Computed values

Ga$_6$S$_7$ (space group P2$_1$/m)
functional: HSE06 hybrid DFT
theoretical electronic band gap: 1.21 eV

RbAuSe (space group Cmcm)
functional: r2SCAN+rVV10
heat of formation: -0.82 eV atom⁻¹

CoBe$_2$(100) (space group Fd-3m)
functional: r2SCAN meta-GGA
workfunction: 4.42 eV

Sr3TaSb3O (space group Pnma)
functional: HSE06 hybrid DFT
theoretical electronic band gap: 1.40 eV

K$_2$NaGaAs$_2$ (space group Ibam)
functional: r2SCANh
static dielectric constant: 11.5

ordered Ga$_{0.25}$Al$_{0.75}$N (space group Cm)
functional: r2SCAN meta-GGA
κ$_{lat}$ along the highest-conductivity axis (T = 300 K, r²SCAN): 173.15 W/(m K)

trinickel diarsenide (Ni$_3$As$_2$) (space group Ibam)
functional: r2SCAN meta-GGA
bulk modulus: 146 GPa

chalcopyrite AGSe (space group I-42d)
functional: strained cells' stresses (r2SCAN+rVV10)
longitudinal elastic constant supplied to AMSET: 80 GPa